First-principles data

Calculations on Hg2Mg2S3Te (Pmmm) with r²SCAN yield a formation energy of -0.69 eV/atom.
With HISS, we obtain for InSbSe4 (P1) a calculated band gap of 0.00 eV.